Task: estimate the PET-OMat-S (machine-learned potential) result for MoCrAsP3 (Cm).
Answer: formation energy per atom -0.35 eV/atom

Q: What does optB88-vdW give for a neutral Mg$_{\mathrm{i}}$ center in Mg$_2$In$_9$Ga (#123) (24-atom host supercell, chemical potentials taken from the elemental phases) (remark: doubtful: it includes the strain energy of another functional's geometry)?
A: The E$_{form}$ is 0.50 eV.